r2SCAN gives the (001) surface of VW2Si6 in Immm, no. 71 (14.3 Å thick film) a DOS near EF (about ±0.2 eV) of 0.448 states/eV per atom.
BLYP predicts that the (010) surface of Ti2HfCN2 in Imm2, no. 44 (6.5 Å thick film) (remark: doubtful: it includes the strain energy of another functional's geometry) has an E_surf of 1.06 J/m².
r2SCAN gives Si_P^0 (site 1 of 3) in a sheet of silicon phosphide (supercell of 36 atoms) (remark: doubtful) an E_vac − E_CBM of 4.90 eV.
LDA gives Pb_Sn in Si2GeSn in P-6m2, no. 187 (1 out of 8) (remark: doubtful: it includes the strain energy of another functional's geometry) a ΔE_sub of 0.51 eV.
SCAN predicts that a 2D slab of GeBiSbTe4 (remark: doubtful) has an E_vac − E_CBM of 4.18 eV.
HSE06@PBE gives V_N^0 (next to 2 Al and 2 B) in GaAlB2N4 in Amm2, no. 38 (supercell of 32 atoms) a theoretical widest band gap in the vicinity of the Fermi level of 1.986 eV, a theoretical ε(lowest unoccupied) − ε(highest occupied) of 1.198 eV, a total spin magnetic moment of the cell of 1 μB and a maximum spin magnetic moment on a single atom of 0.062 μB.
LDA gives a neutral Si-on-Ge antisite (site 2 of 2) in SnZrGe2Si2N8 in Pm (28-atom cell, from the pure elements) an E_form of -2.15 eV.
As measured, bulk CdS (P63mc) has a band gap of 2.41 eV. vdW-DF2 gives the (001) surface of rock-salt CdS in Fm-3m (5.4 Å film) a theoretical Eg (direct) of 1.250 eV.